Relaxed structures from a DFT study of one impact of a neutral 25 eV Ar atom on α-quartz SiO2(0001) with 9.7 geminal silanols per nm², after 9.7 exchanges per nm² of OH for F; incident along the normal, on a line that passes 1.19 Å from F 1.3 Å above the top and 1.39 Å from Si at the top

They can include metastable forms, forms that only their symmetry keeps from distorting, and reference structures, such as a clean host or a free molecule. Many lattices were held, and may come from another functional. Learned potentials proposed many of the starting structures, and made any amorphous part.

A slab (14 F, 14 H, 70 O and 35 Si atoms), relaxed in r2SCAN with the first 49 atoms held:
133
Lattice="6.4392 11.153 0 -12.8783 0 0 0 0 23.5" pbc="T T F"
O -7.98 0.035 2
H 0.004 0.703 2.009
O 0.299 1.628 2
H -4.596 2.296 2.009
O -4.301 3.221 2
H -9.195 3.89 2.009
O -8.9 4.815 2
H -0.916 5.483 2.009
O -0.621 6.408 2
H -5.515 7.076 2.009
O -5.221 8.001 2
H 2.764 8.669 2.009
O 3.058 9.595 2
H -1.836 10.263 2.009
H -6.244 0.006 2.192
H -10.844 1.599 2.192
H -2.565 3.192 2.192
H -7.164 4.786 2.192
H 1.115 6.379 2.192
H -3.485 7.972 2.192
H 4.794 9.565 2.192
O -5.337 0.274 2.441
O -9.937 1.867 2.441
O -1.658 3.46 2.441
O -6.257 5.053 2.441
O 2.022 6.647 2.441
O -2.578 8.24 2.441
O -7.177 9.833 2.441
Si -8.772 0.968 3.098
Si -0.493 2.562 3.098
Si -5.092 4.155 3.098
Si 3.187 5.748 3.098
Si -1.413 7.341 3.098
Si -6.012 8.935 3.098
Si 2.267 10.528 3.098
O -3.202 0.513 3.697
O -7.801 2.107 3.697
O 0.478 3.7 3.697
O -4.122 5.293 3.697
O -8.721 6.887 3.697
O -0.442 8.48 3.697
O -5.042 10.073 3.697
O -0.869 1.538 4.291
O -5.468 3.131 4.291
O -10.068 4.724 4.291
O -1.789 6.317 4.291
O -6.388 7.911 4.291
O 1.891 9.504 4.291
O -2.709 11.097 4.291
Si -2.134 0.734 4.892
Si -6.734 2.328 4.893
Si 1.545 3.921 4.892
Si -3.054 5.513 4.892
Si -7.654 7.107 4.892
Si 0.626 8.699 4.892
Si -3.974 10.294 4.892
O -6.228 0.919 5.496
O -10.83 2.511 5.495
O -2.549 4.104 5.495
O -7.147 5.699 5.496
O 1.132 7.291 5.496
O -3.471 8.884 5.494
O 4.81 10.478 5.494
O -2.84 1.567 6.093
O -7.439 3.162 6.092
O 0.842 4.755 6.093
O -3.755 6.348 6.093
O 4.519 7.941 6.092
O -0.076 9.534 6.093
O -4.674 11.128 6.095
Si -11.164 1.474 6.69
Si -2.888 3.066 6.69
Si -7.485 4.661 6.691
Si 0.793 6.253 6.691
Si -3.806 7.847 6.69
Si 4.474 9.44 6.689
Si -0.125 11.033 6.69
O -8.035 0.147 7.3
O 0.243 1.742 7.3
O -4.358 3.336 7.3
O -8.955 4.934 7.3
O -0.679 6.52 7.298
O -5.277 8.113 7.299
O 3.004 9.711 7.301
O -5.477 0.08 7.873
O -10.075 1.677 7.871
O -1.8 3.265 7.872
O -6.397 4.86 7.873
O 1.88 6.456 7.874
O -2.718 8.05 7.872
O 5.562 9.641 7.871
Si -8.766 0.969 8.489
Si -0.488 2.562 8.49
Si -5.087 4.154 8.493
Si 3.191 5.751 8.491
Si -1.408 7.342 8.489
Si -6.006 8.935 8.489
Si 2.272 10.528 8.492
O -3.194 0.518 9.097
O -7.79 2.111 9.09
O 0.487 3.703 9.095
O -4.11 5.294 9.096
O -8.713 6.891 9.097
O -0.433 8.483 9.092
O -5.027 10.073 9.092
O -0.863 1.553 9.696
O -5.466 3.148 9.702
O -10.064 4.742 9.698
O -1.782 6.332 9.696
O -6.383 7.931 9.698
O 1.897 9.516 9.698
O -2.705 11.118 9.699
Si -2.068 0.649 10.247
Si -6.672 2.241 10.247
Si 1.612 3.833 10.246
Si -2.985 5.426 10.246
Si -7.587 7.025 10.248
Si 0.69 8.612 10.245
Si -3.908 10.21 10.248
F -6.107 0.816 10.624
F -10.695 2.409 10.62
F -2.418 4.002 10.624
F -7.013 5.604 10.625
F 1.249 7.185 10.623
F -3.329 8.791 10.627
F 4.935 10.376 10.623
F -2.685 1.255 11.556
F -7.302 2.841 11.553
F 0.99 4.436 11.555
F -3.603 6.036 11.555
F -8.211 7.629 11.556
F 0.073 9.221 11.554
F -4.543 10.812 11.551
